According to transition-state theory on r²SCAN+rVV10, the reaction O-H* + Hf(NEtMe)4 → O-Hf(NEtMe)3* + HNEtMe (Hf(NEtMe)4 = tetrakis(ethylmethylamido)hafnium) at a full inhibitor layer of (dimethylamino)trimethylsilane (bound by SiMe3(NMe2) + H* → SiC3H9* + C2H7N; 2.8 per nm²), less one molecule per cell, on amorphous SiO2 with 4.1 OH/nm² (surface cell area 1.45 nm², p = 10 Pa) (remark: not checked against measurements; from a constrained structure, not a true saddle; one patch of a glass that a learned potential made; the slab has a lower form; with estimated vibrations) has a log10 of the site-normalized net reaction rate in s⁻¹ at 150 °C, with competing channels neglected of -3.1, a log10 of the site-normalized net reaction rate in s⁻¹ at 250 °C, with competing channels neglected of -4.1 and a log10 of the site-normalized net reaction rate in s⁻¹ at 350 °C, with competing channels neglected of -4.7.